demicheleite-(Br) (BiSBr), (100)-plane biaxial strain: +3%, cell clamped out of plane; PBE+D3(BJ); calculated band gap Eg 1.86 eV; vs experimental value: unstrained BiSBr (SbSI type, Pnma): band gap 1.88 eV
In3AlP4 (Amm2), +1% uniaxial strain along [010]; DFT (PBE); volume per atom 25.0 Å³ per atom
CoPt2NiV4 (Pm, monoclinic); DFT (LDA); net magnetization 0.00 μ_B/atom
ordered Ga0.8Al0.2N (R3m, rhombohedral); GFN1-xTB (tight binding); lowest zone-centre optic mode frequency (negative when imaginary) 63.91 cm⁻¹
Cu2PbSnTe4 (I-4, tetragonal), under biaxial strain of +1.6% in the (100) plane; DFT (PBEsol); mean density of states in a window of roughly ±0.2 eV centred on EF 0.467 states/eV per atom; elastic strain energy 1.085 meV/atom; average of the two in-plane principal stresses (tension taken as positive) 0.361 GPa
WMoO4 (P-6m2), +1% uniaxial strain along [1-100], other dimensions held; hybrid DFT (HSE06); calculated band gap Eg 0.85 eV
ordered Hf0.5Ti0.5SeTe, 2D form, in-plane uniaxial ε = +1.2%, ⊥ shortest lattice translation; DFT (PBEsol); mean density of states in a window of roughly ±0.2 eV centred on EF 0.275 states/eV per atom
ZrNbGe2Si2 (C2, monoclinic); DFT (r2SCAN); mean density of states in a window of roughly ±0.2 eV centred on EF 0.234 states/eV per atom